First-principles data

## Ni$_2$CoRu (R$\bar{3}$m)
r2SCAN meta-GGA results
remark: doubtful: it includes the strain energy of another functional's geometry
E$_{form}$: 0.1 eV atom⁻¹

## Sr$_2$BaTe$_3$ (C2/c)
GAM results
E$_{form}$: -1.4 eV atom⁻¹

## W$_2$CaBa$_3$O$_6$F$_8$ (P1)
r2SCAN meta-GGA results
remark: doubtful: it includes the strain energy of another functional's geometry
E$_{form}$: -3.4 eV atom⁻¹

## CdZnHgMgS$_4$ (Cm)
DFT-LDA results
remark: doubtful: it includes the strain energy of another functional's geometry
E$_{form}$: -0.8 eV atom⁻¹

## AlPdTi (P6$_3$/mmc)
MACE-MPA-0 (machine-learned potential) results
E$_{form}$: -0.7 eV atom⁻¹

## Ga$_6$Hf$_{10}$N (P$\bar{3}$1m)
MACE-MPA-0 (machine-learned potential) results
E$_{form}$: -0.7 eV atom⁻¹

## Ni$_2$WTiHf$_2$Si$_6$ (Cm)
r2SCAN meta-GGA results
E$_{form}$: -0.4 eV atom⁻¹

## Au6Ag2Zn3 (C2/m)
PET-OMat-S (machine-learned potential) results
E$_{form}$: -0.2 eV atom⁻¹

## Au$_4$Ag$_4$Hf (Cm)
MACE-MPA-0 (machine-learned potential) results
E$_{form}$: -0.1 eV atom⁻¹

## Pt2TeSe3 (Pmc21)
MS1 results
remark: doubtful: it includes the strain energy of another functional's geometry
E$_{form}$: -0.3 eV atom⁻¹

## Au$_3$HgPt$_4$Zr (Fmm2)
MACE-MPA-0 (machine-learned potential) results
E$_{form}$: -0.3 eV atom⁻¹

## Y5Pd4In (P4/mmm)
MACE-MPA-0 (machine-learned potential) results
E$_{form}$: -0.8 eV atom⁻¹

## Zn$_2$Sr$_3$Ba (C2/m)
PET-OMat-S (machine-learned potential) results
E$_{form}$: -0.1 eV atom⁻¹

## Mg$_5$S$_3$Te$_2$ (Immm)
PET-OMat-S (machine-learned potential) results
E$_{form}$: -1.1 eV atom⁻¹

## YLu2Sc3Pd6 (Immm)
r2SCAN meta-GGA results
E$_{form}$: -0.9 eV atom⁻¹

## BaPdS2 (Cmcm)
AM05 results
E$_{form}$: -1.3 eV atom⁻¹

## RhMgSb (F$\bar{4}$3m)
GGA-PBEsol results
E$_{form}$: -0.5 eV atom⁻¹

## Mg8ScPt6 (R-3)
r2SCAN meta-GGA results
E$_{form}$: -0.8 eV atom⁻¹

## CaSrPbBaTe$_4$ (P2/m)
MACE-MPA-0 (machine-learned potential) results
E$_{form}$: -1.4 eV atom⁻¹

## GaY$_6$Te$_5$ (C2/m)
r2SCAN+D3(BJ)-ATM results
E$_{form}$: -1.5 eV atom⁻¹

## MoWSe$_2$Te$_2$ (Cm), freestanding sheet, thickness 1 layer
r2SCAN-L results
remark: doubtful: it includes the strain energy of another functional's geometry
E$_{form}$: -0.4 eV atom⁻¹

## CoZrSi (Pnma)
GGA-PBEsol results
E$_{form}$: -0.9 eV atom⁻¹

## Mo2Pd3 (I4/mmm)
PET-OMat-S (machine-learned potential) results
E$_{form}$: -0.1 eV atom⁻¹

## Sc4N2Te3 (Pnma)
PET-OMat-S (machine-learned potential) results
E$_{form}$: -1.5 eV atom⁻¹